TlPaOBr₄ (C2/m) was studied in r2SCAN with spin–orbit coupling, where its spin splitting ΔEVB equals 0.00 meV, its spin-splitting coefficient αVB equals 0.00 eV Å, its CB spin splitting equals 0.00 meV and its CB spin-splitting coefficient α equals 0.00 eV Å.